DFT results

β-Si3N4, Pt interstitial defect, total magnetic moment 1 μB for q = +1 and 0 μB for q = 0
functional: DD-r²SCAN
remark: the carrier changes its orbital on the way; one vibration describes it poorly; from an extrapolated curve; such barriers missed their lab check, and real ones can be far lower
hole capture barrier E_b (classical, CCD, initial charge state q = 0): 0.55 eV

monoclinic HfO2 (space group P21/c), Mg on Hf's site, net spin 1 μB at charge -1 and 0 μB at charge -2
functional: DD-r²SCAN
remark: one charge is never the lowest (negative U); the host also self-traps holes; from an extrapolated curve; such barriers missed their lab check, and real ones can be far lower
hole capture barrier E_b (classical, CCD, initial charge state q = -2): 0.01 eV
Marcus barrier for hole capture in charge state -2: 0.00 eV

InGaZnO4 (space group #10), Rh incorporated on the Ga sublattice, ordered cation arrangement, net magnetization 1 μB (q = +1), 2 μB (q = 0)
functional: DD-r²SCAN
remark: such barriers missed their lab check, and real ones can be far lower
classical electron trapping barrier from configuration-coordinate potential energy curves, defect charge +1 before capture: 0.16 eV
non-radiative electron-capture barrier by Marcus theory, starting from charge state +1: 0.20 eV
Marcus barrier for hole capture in charge state 0: 0.08 eV